Simulation summary

We ran LDA on a substitutional Ag impurity at the Zn site in ordered Cd0.5Zn0.5Se0.5Te0.5 (space group R3m) (site fraction 1/7) and found that its a-axis lattice constant is 4.191 Å, its length of lattice vector c is 21.27 Å, its average distance from the dopant site to its 4 nearest neighbors is 2.638 Å and its volume change per atom is -0.207 %.
We ran RPBE on a neutral Si vacancy in CeCo2Si2 (space group I4/mmm) (25-atom cell) (remark: doubtful: the average over energy may be far from the value at the Fermi level itself, and can even change the other way) and found that its density of states within about 0.4 eV of the Fermi energy is 1.452 states/eV per atom.
We ran HSE06@PBE on a sheet of Cd2In2O5 (space group P-3m1) (2 layers) and found that its EA is 7.08 eV.
When a free-standing 2D crystal of SnPtSSe3 (space group C2/m) (number of layers: 1) is calculated with rev-vdW-DF2 (remark: doubtful), the VBM depth below vacuum is 5.52 eV.
We ran optB86b-vdW on a sheet of WMoS3Se (space group Pm) (1 layer) (remark: doubtful) and found that its VBM depth below vacuum is 6.00 eV.
We ran HSE06@PBE on the (11-20) face of ordered GeS0.5Te0.5 (space group R3m) (4.0 Å thick) and found that its EA is 3.73 eV.
When Pd2CoCuIn8 (space group P422) is calculated with revPBE, the E_form is -0.14 eV per atom.
When a neutral missing Ga atom (site 3 of 3) in ordered Ga1.5Al0.5O3 (space group R3) (40 atoms/cell) is calculated with r2SCAN+D4, the total spin moment m_s of the cell is 3 μ_B and the largest local spin magnetic moment μ_spin is 0.586 μ_B.
We ran PET-OMAD-S (machine-learned potential) on La3In4Ga (space group I4/mcm) and found that its E_form is -0.51 eV per atom.
We ran PBE+D4 on a free-standing 2D crystal of Bi2Te3 (space group R-3m) (3-layer) and found that its VBM depth below vacuum is 4.14 eV. Measurements on Bi2Te3 (R-3m) find an ionisation energy of 5.3 eV (photoemission threshold).
We ran GGA-PBE on the (11-20) face of InAl2P3 (space group P3m1) (7.9 Å thick) (remark: doubtful: it includes the strain energy of another functional's geometry) and found that its γ_surf is 0.72 J m⁻².
We ran GGA-PBE on the (001) face of MnSe (space group Fm-3m) (5.1 Å thick) (remark: doubtful: it includes the strain energy of another functional's geometry) and found that its γ_surf is -0.01 J m⁻².
When the (100) surface of Ir2GeSi (space group P21) (4.8 Å film) is calculated with GGA-PBE, the density of states within about 0.2 eV of the Fermi energy is 0.356 states/eV per atom.
We ran PW91 on a substitutional Sb impurity at the Sn site in shandite-type Co3InSnS2 (site fraction 1/4) (remark: doubtful: it includes the strain energy of another functional's geometry) and found that its substitution energy E_sub is 0.40 eV.
When a substitutional B impurity at the Si site (site 1 of 7) in ordered Ge0.125Si0.875 (space group Pm) (site fraction 1/28) is calculated with LDA (remark: doubtful: it includes the strain energy of another functional's geometry), the substitution energy E_sub is 0.67 eV.
We ran GGA-PBE on ordered YSc0.5Al0.25In0.25N2 (space group P1) and found that its electron effective mass is 0.42 m_e.
We ran GGA-PBEsol on the (100) face of ZrTiN (space group Cmmm) (13.9 Å thick) and found that its γ_surf is 2.18 J m⁻².
When Ge substituting for Sb in Al2PSb (space group P-4m2) (1 in 8) is calculated with LDA (remark: doubtful: it includes the strain energy of another functional's geometry), the substitution energy E_sub is 0.78 eV.
When a substitutional Br impurity at the O site in rutile IrO2 (site fraction 1/16) is calculated with GGA-PBE, the density of states within about 0.4 eV of the Fermi energy is 0.515 states/eV per atom.
When a neutral Zr antisite on the Hf site in HfZrCN (space group R3m) (28 atoms/cell) is calculated with GGA-PBE, the average outward relaxation of the first-neighbor shell around the defect is 0.021 Å and the max. displacement of host atoms is 0.027 Å.
When the (111) face of Co3Au (space group Pm-3m) (4.2 Å thick) is calculated with GGA-PBE, the magnetic moment is 1.39 μB/atom.
We ran GGA-PBEsol on the (11-20) face of WSiC2 (space group R3m) (6.2 Å thick) and found that its EA is 4.70 eV.
When TiW3C2N2 (space group P3m1) is calculated with GGA-PBE, the density of states within about 0.4 eV of the Fermi energy is 0.313 states/eV per atom.
We ran GGA-PBEsol on the (11-20) surface of Ga3PAsSb (space group P3m1) (4.1 Å film) and found that its EA is 3.77 eV.